Calculated properties

At the r2SCAN level, Mg3Pd3Zn2 in Immm shows a bulk modulus B0 of 102 GPa.
According to r2SCAN, YMg4Ag2 in Cmmm has a V/N of 22.2 Å3/atom.
According to r2SCAN, La3Au9Sn2 in Immm has a density of states at the Fermi level with spin-orbit coupling of 0.46 per eV per atom.
At the r2SCAN level, Y3Pd5Ga6 in Pmmn shows an avg. Bader charge (Y) of 1.74 e, an avg. Bader charge (Pd) of -1.08 e and an avg. Bader charge (Ga) of 0.03 e.